amorphous Al₂O₃ with 7.2 OH per 100 Å² of surface, Mo(CO)6 adsorbed on a full inhibitor layer of trichloro(propyl)silane (bound by Si(nPr)Cl3 + H* → SiC3H7Cl2* + HCl; 2.7 per nm²), 1.11 nm² slab cell, gas phase at 10 Pa by transition-state theory on r²SCAN+rVV10 (remark: not checked against measurements; one patch of a glass that a learned potential made; the slab has a lower form; with estimated vibrations) → log₁₀ of the equilibrium fractional surface coverage of the undissociated molecule at 250 °C, reactions excluded -6.5
Ge(100)-(2×1), with one H on each dimer atom, GeCl4 adsorbed, 1.28 nm² cell, gas at 10 Pa by transition-state theory on ωB97M-V//r²SCAN+rVV10 (remark: not checked against measurements) → log₁₀ of the equilibrium fractional surface coverage of the undissociated molecule at 250 °C, reactions excluded -8.0